With CHGNet 0.3.0 (machine-learned potential), we obtain for face-centered cubic silver(111) (9.4 Å film) a surface energy of 0.5 J/m2. As measured, Ag (Fm-3m) has a mean surface energy of 1.1 J/m² (solid-vapour, at the melting point).
Calculations on PbCdS2(10-10) (R-3m, No. 166) (5.8 Å film) with SCAN (remark: doubtful: it includes the strain energy of another functional's geometry) yield a surface energy of 0.5 J/m2.
Calculations on γ-triphosphorus pentanitride(100) (6.5 Å film) with r2SCAN meta-GGA yield a surface energy of 3.8 J/m2.
Calculations on the (11-20) surface of Cd2ZnSTe2 (P3m1) (8.6 Å film) with DFT (PBEsol) yield a surface energy of 0.3 J/m2.